compound & space group & theory & ΔE$_{f}$ [eV/atom] \\
\hline
AlGa$_{5}$PAs$_{2}$Sb$_{3}$ & Cm & MACE-MPA-0 (machine-learned potential) & -0.2 \\
La$_{4}$Al$_{3}$O$_{10}$ & I4/mmm & DFT-r2SCAN & -3.5 \\
Sr3CaZn2 & P4/mmm & DFT-PBEsol & -0.1 \\
Ti$_{3}$Rh$_{6}$SnGe$_{2}$ & Immm & DFT-r2SCAN & -0.8 \\